Calculated properties

| crystal | symmetry | case | method | min. Hf-O distance at max. stress (neighbors defined at zero strain) [Å] | d<sub>max</sub>(Hf–O) at peak stress over pairs that are neighbors at zero strain [Å] | shortest interatomic distance d(O–O) at the highest stress for pairs that were neighbours before straining [Å] | length of the longest original O–O bond at the stress maximum [Å] |
|---|---|---|---|---|---|---|---|
| HfO<sub>2</sub> | P2<sub>1</sub>/c | baddeleyite cell with a < b < c and monoclinic angle 100°, compressed in the [100] direction, free to deform laterally and in shear | r2SCAN | 2 | 2.26 | 2.4 | 2.57 |